rev-vdW-DF2 run on adsorbed Ni cluster of size n = 6 on an isolated MoS2 monolayer with a 1/16 fraction of S vacancies in its top S plane, lowest-energy geometry found, no chemical reaction with the support (remark: the same calculation in r2SCAN+rVV10 missed its lab check; the program warned about an electronic state) finished: average binding energy per atom of the supported cluster, free-atom reference (positive = bound) = 3.81 eV
rev-vdW-DF2 run on Ni_6 cluster supported on a WSe2 monolayer, lowest-energy geometry found, no chemical reaction with the support (remark: the same calculation in r2SCAN+rVV10 missed its lab check; the program warned about an electronic state) finished: average binding energy per atom of the supported cluster, free-atom reference (positive = bound) = 3.09 eV
HSE06+D3(BJ)//r²SCAN+rVV10 run on Rh_4/CH3–Si(111) (one CH3 on each top-layer Si atom), lowest-energy geometry found, no chemical reaction with the support (remark: the same calculation in r2SCAN+rVV10 missed its lab check; rests on an intact structure that is metastable against reacting with the surface) finished: average binding energy per atom of the supported cluster, free-atom reference (positive = bound) = 2.14 eV, fragmentation energy into adsorbed clusters of 2 and 2 atoms = 1.22 eV
rev-vdW-DF2 run on supported Sn_4 cluster on bare GaN(10-10), lowest-energy geometry found, no chemical reaction with the support (remark: the same calculation in r2SCAN+rVV10 missed its lab check; the program warned about an electronic state) finished: average binding energy per atom of the supported cluster, free-atom reference (positive = bound) = 3.51 eV
r²SCAN+rVV10 run on a 5-atom In cluster on Ru(0001), lowest form found, unreacted with the surface (remark: this method missed its lab check; a larger cell may hold a lower, longer shape) finished: average binding energy per atom of the supported cluster, free-atom reference (positive = bound) = 3.65 eV, fragmentation energy into adsorbed clusters of 3 and 2 atoms = 0.29 eV
HSE06+D3(BJ)//r²SCAN+rVV10 run on a 6-atom Cu cluster on β-Si3N4(10-10) with 4.5 NH2 and 4.5 NH per nm², lowest form found, unreacted with the surface (remark: the same calculation in r2SCAN+rVV10 missed its lab check) finished: average binding energy per atom of the supported cluster, free-atom reference (positive = bound) = 2.24 eV, fragmentation energy into adsorbed clusters of 4 and 2 atoms = 1.11 eV
HSE06+D3(BJ)//r²SCAN+rVV10 run on a 4-atom Ru cluster on bare monoclinic HfO2(-111), lowest form found, unreacted with the surface (remark: the same calculation in r2SCAN+rVV10 missed its lab check; the program warned about an electronic state) finished: average binding energy per atom of the supported cluster, free-atom reference (positive = bound) = 3.51 eV, fragmentation energy into adsorbed clusters of 2 and 2 atoms = 2.28 eV
HSE06+D3(BJ)//r²SCAN+rVV10 run on Ni 6-atom cluster on α-cristobalite SiO2(101) with 4.9 F per square nanometre, lowest-energy geometry found, no chemical reaction with the support (remark: the same calculation in r2SCAN+rVV10 missed its lab check; rests on an intact structure that is metastable against reacting with the surface) finished: average binding energy per atom of the supported cluster, free-atom reference (positive = bound) = 1.93 eV, fragmentation energy into adsorbed clusters of 4 and 2 atoms = 2.54 eV
RPBE run on In_3 cluster on the clean Ti-terminated TiN(111) surface, lowest-energy geometry found, no chemical reaction with the support (remark: the same calculation in r2SCAN+rVV10 missed its lab check; the slab's magnetism may be an artefact) finished: average binding energy per atom of the supported cluster, free-atom reference (positive = bound) = 2.70 eV
rev-vdW-DF2 run on Pt4 cluster adsorbed on graphene, lowest-energy geometry found, no chemical reaction with the support (remark: the same calculation in r2SCAN+rVV10 missed its lab check; the program warned about an electronic state) finished: average binding energy per atom of the supported cluster, free-atom reference (positive = bound) = 3.30 eV